Calculated properties

cyclo[C(CH(CH2)2)CHCC(CH3)(O)CHCH]_ad + O_ad → cyclo[C(CH(CH2)2)CCHC(CH3)(O)CCH]_ad + OH_ad on the (10-15) surface of Ru / harmonic transition-state theory on rev-vdW-DF2 (remark: this method missed its lab check on barriers) / lg(k_f/s⁻¹) at 200 °C, site-normalised, unit coverages: -0.9 / lg(k_f/s⁻¹) at 300 °C, site-normalised, unit coverages: 1.5 / lg(k_f/s⁻¹) at 400 °C, site-normalised, unit coverages: 3.2 / lg(k_rev/s⁻¹) at 300 °C, site-normalised, unit coverages: 4.1
NH(a) + O(a) → OH(a) + N(a) on Mo(321) / harmonic transition-state theory on rev-vdW-DF2 (remark: this method missed its lab check on barriers) / lg(k_f/s⁻¹) at 200 °C, site-normalised, unit coverages: 4.6 / lg(k_f/s⁻¹) at 300 °C, site-normalised, unit coverages: 6.0 / lg(k_f/s⁻¹) at 400 °C, site-normalised, unit coverages: 7.1 / lg(k_rev/s⁻¹) at 300 °C, site-normalised, unit coverages: 10.3